formula & symmetry & system & method & remark & result \\
\hline
TiTa4NbGe3 & R3 & - & DFT-r2SCAN & - & volume 18 Å³/atom \\
Hf4AlC2Se & P-6m2 & sulfur replacing selenium, 1 in 4 & r2SCAN+SOC & - & electronic DOS in a window of about ±0.4 eV centered on the Fermi energy 0.231 states/eV per atom \\
CaMnCl6 & C2 & - & r2SCAN+rVV10 & - & maximum local spin moment 2.993 μ_B \\
Cs2AuH5 & I4mm & (100) surface, 9.3 Å film & DFT-HSE06 & - & EA 1.2 eV \\
ordered Ta0.5Nb0.5Mo (110) & P4/mmm & 9.0 Å film & DFT-PBEsol & - & E_vac − E_F 4.6 eV \\
Fe3As (0001) & P63/mmc & 6.3 Å film & DFT-HSE06 & doubtful: it includes the strain energy of another functional's geometry & γ_surf 1.1 J/m² \\
TiPt7 & C2/m & Nb substituting for Ti, 1 in 4 & PET-OMat-S (machine-learned potential) & - & substitution energy E_sub 0.8 eV \\
TaMnB4 & P6/mmm & copper replacing manganese, 1 in 8 & DFT (LDA) & - & electronic DOS in a window of about ±0.4 eV centered on the Fermi energy 0.314 states/eV per atom; spin polarisation near the Fermi level -5.87 %; net spin magnetic moment per cell 3.414 μ_B; maximum local spin moment 1.881 μ_B \\